Computed values

formula, system, theory, remark, result
the gas-phase ligand exchange SnCl4 + AlI3 → SnCl3I + AlClI2, -, ωB97X-D3(BJ), -, first reactant's reacting Sn–Cl bond length 2.28 Å; Mayer bond order of the first reactant's reacting tin–chlorine bond 1.04; Sn Hirshfeld charge (first reactant) 0.56 e; length of the reacting Al–I bond in the second reactant 2.43 Å; Mayer bond order (MBO) of the reactive Al–I bond in the second reactant 1.29; Hirshfeld charge at the Al center of the second reactant 0.35 e
amorphous In2O3 (a-In2O3), "O atom (of a hydroxyl; neighbours In at 2.19 Å (which has 5 O), In at 2.24 Å (7 O), In at 2.28 Å (6 O); H at 1.004 Å; 1.0 Å from the defect) at interstitial H (charge -1; as a hydroxyl; nearest metals In at 2.4 Å, In at 2.5 Å, In at 2.6 Å, In at 2.8 Å and In at 3.1 Å)", LAK ΔSCF on r2SCAN geometries, "a learned potential made the glass; the structure isn't a minimum in HSE06; metals trap two of the electrons, and in HSE06 such forms are almost never as stable as charge +1; includes a lasting rearrangement of the glass; without the cell's charged background, about 0.2 eV higher per unit of positive charge", "O 1s chemical shift in binding energy, referenced to the average of all O sites in the defect-free film 1.37 eV"